| formula | symmetry | system | method | result |
|---|---|---|---|---|
| MoSi2 | I4/mmm | randomly placed B atoms on Si sites, 3.2 per 100 lattice sites, or 5% of the Si sites | GGA-PBEsol | typical B–B NN distance 5.10 Å; typical distance d(B–Mo) to the closest Mo atom 2.49 Å; typical distance d(B–Si) to the closest Si atom 2.41 Å; typical Mo–Mo NN distance 3.16 Å; typical distance d(Mo–Si) to the closest Si atom 2.58 Å; typical Si–Si NN distance 2.59 Å |
| Cu | Fm-3m | randomly placed interstitial B atoms, 2.9 per 100 lattice sites | GGA-PBEsol | typical B–B NN distance 4.30 Å; typical distance d(B–Cu) to the closest Cu atom 1.94 Å; typical Cu–Cu NN distance 2.48 Å |